DFT results

α-cristobalite SiO2(101) surface with 4.9 single silanol groups per nm², band of the Si-O stretch of OH bonded to Si (mixed with the motion of the slab's own bonds; the lower in wavenumber of 2 such; 3 modes per cell) at the reacting site after the step O-SiMe3* + MoO2Cl2 → O-MoO2Cl* + SiMe3Cl (earlier: SiMe3(NMe2) binds at O-H and loses NMe2 as HNMe2), 1.6 nm² cell / rev-vdW-DF2 (remark: the product may have lower forms) / ⟨d⟩ of the stretching bonds 1.642 Å